Computed values

AM05+SOC gives MnWB4 (space group Immm, No. 71) a density of electronic states g(E) within roughly 0.4 eV on either side of the Fermi level of 0.498 states/eV per atom, a largest local magnetic moment (spin contribution) of 2.725 μB and a maximum on-site orbital magnetic moment (absolute value) of 0.022 μB.